DFT results

| formula | space group | system | theory | remark | result | lab value |
|---|---|---|---|---|---|---|
| ordered W<sub>0.5</sub>Mo<sub>0.5</sub>S<sub>2</sub> | P-3m1, No. 164 | neutral tungsten vacancy (VW), 48-atom cell, from the pure elements | PET-OMAD-S+D3(BJ) (machine-learned potential) | - | defect formation enthalpy ΔH<sub>f</sub> 6.21 eV | - |
| As<sub>4</sub>Fe | C2/c, No. 15 | - | SevenNet-0 (machine-learned potential) | - | mean atomic volume 18.3 A^3/atom | - |
| ordered In<sub>0.5</sub>Al<sub>0.5</sub>As<sub>0.75</sub>P<sub>0.25</sub> | Fmm2, No. 42 | neutral phosphorus on the aluminum site (PAl), 40-atom cell, from the pure elements | PBE | - | defect formation enthalpy ΔH<sub>f</sub> 2.56 eV | - |
| ordered Cs<sub>0.25</sub>K<sub>0.75</sub>Cl | Pm-3m, No. 221 | - | HSE06 | - | calculated VBM–CBM gap 5.91 eV | - |
| Pt2Ni6GeSi3 | Pm | As substituting for Si (site 1 of 3), 1 in 6 | rev-vdW-DF2 | doubtful: it includes the strain energy of another functional's geometry | substitution energy 1.37 eV | - |
| H2NiO2 | P-3m1 | sheet, 1 layer | PW91 | - | largest on-site spin moment 1.626 Bohr magnetons | - |
| 1T-hafnium diselenide | - | atomically thin sheet, 2 layers | rSCAN | - | CBM depth below vacuum 5.09 eV | - |
| TlSe-type TlInTe2 | I4/mcm | (101) surface, 10.7 Å film | PBE | - | CBM depth below vacuum 4.02 eV | - |
| CuMg<sub>6</sub>Sb | Amm2, No. 38 | - | r2SCAN | - | density of states N(E) averaged over approximately E<sub>F</sub> ± 0.4 eV 0.304 states/eV per atom | - |
| (010)-oriented orthorhombic platinum silicide surface | Pnma, No. 62 | 7.3 Å film | PBE | - | average nearest-neighbor distance ⟨d<sub>NN</sub>⟩ 2.389 angstrom; height difference between the highest and lowest nuclei in the film 5.404 angstrom; minimum atomic pair distance r<sub>min</sub> 2.361 angstrom | - |
| (100)-oriented rutile-type silica surface | - | 8.5 Å film | PBEsol | - | ionisation energy 8.63 eV | SiO2 (amorphous): ionisation energy 9.4 eV |
| AgLiO<sub>6</sub>Ta<sub>2</sub> | R3, No. 146 | antimony substitutional on tantalum (SbTa) (site 1 of 2), 1 in 8 | PBEsol | - | unit-cell parameter a 5.345 angstrom; unit cell dimension c 13.81 angstrom; average of the 6 shortest interatomic distances from the doping site 1.997 angstrom; ΔV<sub>atom</sub>/V<sub>atom</sub> -0.194 % | - |
| GST124 (GeSb<sub>2</sub>Te<sub>4</sub>) | R3m, No. 160 | atomically thin sheet, 1 layer | LDA | doubtful | ionisation energy 4.76 eV | - |
| Fe<sub>2</sub>Ni<sub>9</sub>Pt | P4/mmm, No. 123 | - | PET-OMat-S (machine-learned potential) | - | ΔH<sub>f</sub> -0.08 eV atom⁻¹ | - |
| ordered Mg<sub>0.5</sub>Zn<sub>0.5</sub>O | P-4m2, No. 115 | indium substitutional on zinc (InZn), 1 in 8 | PBE+D3(BJ) | doubtful: it includes the strain energy of another functional's geometry | substitution energy 1.03 eV | - |
| (11-20)-oriented BaNa<sub>2</sub>S<sub>2</sub> surface | P-3m1, No. 164 | 11.4 Å film | HSE06@PBE | - | ionisation energy 5.06 eV | - |
| In2GaAs2Sb | P3m1 | (11-20) surface, 8.8 Å film | LDA | - | ionisation energy 4.95 eV | - |
| Al<sub>2</sub>GaP<sub>2</sub>Sb | P3m1, No. 156 | neutral antimony on the gallium site (SbGa), 24-atom cell, from the pure elements | PBEsol | doubtful | defect formation enthalpy ΔH<sub>f</sub> 2.13 eV | - |
| (111)-oriented L12 MnPt<sub>3</sub> surface | Pm-3m, No. 221 | 11.2 Å film | PBEsol | - | surface energy per unit area 2.01 J m⁻² | - |
| Sb<sub>2</sub>SnTe<sub>4</sub> | R-3m, No. 166 | atomically thin sheet, 2 layers | LDA | - | CBM depth below vacuum 4.60 eV | - |
| rutile-type iridium oxide | - | - | PBEsol | - | ΔH<sub>f</sub> -0.89 eV atom⁻¹ | formation enthalpy -241.5 kJ/mol (298 K) |
| rock-salt zirconium nitride | Fm-3m, No. 225 | neutral zirconium vacancy (VZr), 32-atom cell | r²SCAN+SOC | - | density of states N(E) averaged over approximately E<sub>F</sub> ± 0.4 eV 0.313 states/eV per atom | - |
| CaMg<sub>2</sub>O<sub>12</sub>S<sub>3</sub> | P6<sub>3</sub>/m, No. 176 | lithium substitutional on magnesium (LiMg), 1 in 4 | TPSS | - | calculated largest gap near E<sub>F</sub> 6.107 eV; calculated gap between the highest occupied and lowest unoccupied levels 0.000 eV | - |
| ordered AlP<sub>0.2</sub>As<sub>0.8</sub> | I-4, No. 82 | neutral aluminum vacancy (VAl) (next to 4 As), 30-atom cell | PBEsol | doubtful: the moment doesn't fit the electron count, so bands are partly filled on this k-mesh | net spin magnetic moment per cell 1.296 Bohr magnetons; largest on-site spin moment 0.085 Bohr magnetons | - |